transition-state theory on optB88-vdW//r2SCAN+rVV10 gives Mo(CO)6 adsorbed on a full inhibitor layer of trichloro(propyl)silane (bound by Si(nPr)Cl3 + H* → SiC3H7Cl2* + HCl; 2.6 per nm²) on a-Si₃N₄ with 4.3 NH₂/nm² and 4.3 NH/nm² (supercell area 1.16 nm², p_gas = 10 Pa) (remark: not checked against measurements; one patch of a glass that a learned potential made; the slab has a lower form; with estimated vibrations) a log10 of the equilibrium fractional coverage by the intact molecule, ignoring reactions (250 °C) of -5.6.
r2SCAN meta-GGA gives an In atom (bonded to 6 O; 3.54 Å from the defect) at an O vacancy holding one H (charge -1; as H on metal; the missing O was bonded to 3 In and 1 Ga; nearest metals In at 2.0 Å, Ga at 2.1 Å, In at 2.2 Å, In at 2.4 Å and Ga at 3.2 Å) in amorphous InGaO_x (In/Ga = 1/1) (remark: not checked against measurements; a learned potential made the glass; it may ionize in a larger cell; metals trap two of the electrons, and in HSE06 such forms are almost never as stable as charge +1; without the cell's charged background, about 0.2 eV higher per unit of positive charge; with the core hole its sign may differ) an initial-state In 1s binding-energy shift (relative to its element's mean in the defect-free film) of 0.03 eV and an initial-state In 1s binding-energy shift (relative to the same atom without the defect) of 0.09 eV.
r2SCAN meta-GGA predicts that antipolar orthorhombic (Pbca) ZrO2 with Si on 6.25% of the cation sites (clamped to the polar phase's (111) plane at -1% biaxial strain, in its own lowest orientation, one quasi-random Zr30Si2O64 cell) (remark: not checked against measurements) has a shortest edge of the pseudocubic cell of 5.028 Å, a middle edge of the pseudocubic cell of 5.068 Å and a longest edge of the pseudocubic cell of 5.233 Å.
transition-state theory on optB88-vdW//r2SCAN+rVV10 predicts that the reaction O-H* + HfCp2Cl2 → O-Hf(C5H5)2Cl* + HCl (HfCp2Cl2 = dichlorobis(cyclopentadienyl)hafnium) at a full inhibitor layer of acetic acid (bound by AcOH + OH* → C2H3O2* + H2O; 3.4 per nm²), less one molecule per cell, on non-crystalline SiO₂ with 4.1 surface OH groups per square nanometer (supercell area 1.45 nm², p_gas = 10 Pa) (remark: not checked against measurements; an unconfirmed saddle; one patch of a glass that a learned potential made; the slab has a lower form; with estimated vibrations) has a Arrhenius activation energy of the reaction from the adsorbed state (250 °C) of 0.91 eV, a log10 of the rate constant of the reaction from the adsorbed state in s⁻¹ (250 °C) of 2.7, a log10 of the reverse rate constant in s⁻¹ (250 °C) of 12.2 and a log10 of the reaction probability per collision (250 °C) of -4.5.
transition-state theory on ωB97M-V//r2SCAN+rVV10 predicts that the reaction MoOCl3* + H2 → MoHOCl2* + HCl on amorphous Al₂O₃ with 7.2 OH nm⁻² after the reaction O-H* + MoOCl₄ → O-MoOCl₃* + HCl (supercell area 1.11 nm², p_gas = 10 Pa) (remark: not checked against measurements; one patch of a glass that a learned potential made; the slab has a lower form) has a Arrhenius activation energy of the reaction from the adsorbed state (250 °C) of 1.11 eV, a log10 of the rate constant of the reaction from the adsorbed state in s⁻¹ (250 °C) of 0.4, a log10 of the reverse rate constant in s⁻¹ (250 °C) of 8.0 and a log10 of the reaction probability per collision (250 °C) of -12.8.
transition-state theory on rev-vdW-DF2//r2SCAN+rVV10 predicts that the reaction [C6H18NSi2]* + Ru(EtCp)2 → EtCp* + [C6H18NSi2]Ru(EtCp)* (Ru(EtCp)2 = bis(ethylcyclopentadienyl)ruthenium) at a full inhibitor layer of hexamethyldisilazane (bound by SiMe3(NHSiMe3) → Si2C6H18N* + ½ H2; 1.7 per nm²), less one molecule per cell, on pristine TiN(100) (supercell area 1.78 nm², p_gas = 10 Pa) (remark: not checked against measurements; from a constrained structure, not a true saddle; its electronic state is in doubt; with estimated vibrations) has a log10 of the rate constant of the reaction from the adsorbed state in s⁻¹ (250 °C) of -18.8.
r2SCAN meta-GGA predicts that (111) cleavage with Ag replacing Al atoms at the fracture plane in Al in Fm3̄m (Γ_Ag = 3.63 nm⁻² (1 per 4 primitive 2D cells), cell charge q = 0, cleaved between atomic planes spaced by 2.30 Å) has a rigid separation energy (rigidly separated, far apart) of 1.708 J/m².
rev-vdW-DF2 gives Al/Sc-terminated Al₃Sc(111) with adsorbed Al(CH₃)BrCl (remark: some starts fell apart, so it may be short-lived) a Al-C bond length within the adsorbate of 1.96 Å, a C-H bond length within the adsorbate of 1.10 Å and a Al-Cl bond length within the adsorbate of 2.26 Å.